substitutional Si at the C site near the interface between SiO2 and the polar faces of 4H-SiC (C-terminated (000-1) 4H-SiC/SiO2 interface 2, site 3.0 Å from it on the 4H-SiC side, bonded to 4 Si) was studied in r2SCAN (remark: one site in one model; the same calculation in HSE06 missed its lab check), where its E(+1/0) − E_V in terms of the 4H-SiC valence band edge equals 0.12 eV.